1. tetragonal HgRbCsO2 in I4mm: r2SCAN meta-GGA frequency of the lowest Γ-point optical mode (negative values denote imaginary frequencies) 52.48 cm^-1, average lattice thermal conductivity at 300 K 1.035 W/(m·K), κ_ph(300 K) perpendicular to the c axis 0.920 W/(m·K), lattice contribution to the c-axis thermal conductivity at 300 K 1.265 W/(m·K), average κ_L at 300 K (isotopically pure) 1.037 W/(m·K)
2. monoclinic NbTa2GeSi5 in C2: GGA-PBEsol E_form -0.56 eV/atom
3. cubic InZnAgLi in F-43m: HSE06 hybrid DFT compression modulus 58 GPa
4. tetragonal Ni4AuPdRh2Ge4 in I4mm, +1.6% (001) biaxial strain, out-of-plane dimension fixed: BLYP D(E) averaged from about 0.4 eV below to about 0.4 eV above E_F 0.350 states/eV per atom
5. CaLa2AuAl3Ge2 in Amm2: HSE06 hybrid DFT volume 22.5 Å³ per atom
6. Rb2CN2 in C2/m: MVS (remark: doubtful) hole effective mass (harmonic mean over directions) 2.801 m₀
7. tetragonal GaCd2CuS4 in I-4, in the CuHg2GaS4 lattice: HISS calculated smallest direct gap 2.440 eV
8. tetragonal ZnTi4 in I4/mmm, under biaxial strain of +2.4% in the (100) plane: MACE-MPA-0 (machine-learned potential) frequency of the lowest Γ-point optical mode (negative values denote imaginary frequencies) 100.8 cm^-1